Calculated properties

YInCO (P6₃mc) | DFT (r2SCAN) | computed band-gap energy: 1.44 eV
SrZn2MgGa (I4mm) | DFT-PBEsol | E_form: -0.19 eV/atom
Ti₄WV₃C₄ (R3m) | DFT-PBEsol | mean atomic volume: 11.9 A^3/atom
Ba₃Sr₃As₄P₂ (P-62m) | DFT-PBEsol | bulk modulus B: 42 GPa